DFT results

## trigonal Al$_{2}$EuGe$_{2}$ (0001) surface [P$\bar{3}$m1], Al termination above Ge
r²SCAN results
site-projected magnetic moment of the outermost Eu atoms: 6.79 μ_B

## hexagonal WSi$_{2}$ [P6$_{2}$22], In incorporated on the Si sublattice
r2SCAN with HSE06 band edges results
(-/0) CTL above the VBM: 0.00 eV
(-/0) CTL below the CBM: 0.44 eV

## monoclinic CrSbP$_{2}$O$_{8}$ (0 0 1) surface [P2$_{1}$/m], O termination above P, from the bulk band edges
HSE06 results
electron affinity (EA): 6.5 eV

## Ba3In2P4 [C2/c], (110) surface, ending in Ba over P, from the bulk band edges
HSE06 results
ionization potential: 3.4 eV

## orthorhombic MnZnSiO$_{4}$ (0 1 0) surface [Cmcm], half a plane of O termination above Zn, from the bulk band edges
HSE06 results
ionization potential: 7.6 eV

## orthorhombic Cu$_{4}$Bi$_{4}$S$_{9}$ [Pnma], N incorporated on the S sublattice, growth environment most conducive to this defect, lattice site 4c (0.19, 0.25, 0.25)
r2SCAN with HSE06 band edges results
formation energy for E$_{F}$ in the middle of the band gap: 2.69 eV

## A-phase VO$_{2}$ (0 0 1) surface [P4/ncc], VO$_{2}$ termination above VO$_{2}$, from the bulk band edges
r2SCAN+U results
ionization potential: 5.5 eV

## 3R-InCuO$_{2}$, vanadium incorporated on the Cu sublattice
HSE06 results
remark: further charges may be stable
(+/2+) CTL above the VBM: 0.16 eV
(+/2+) CTL below the CBM: 1.53 eV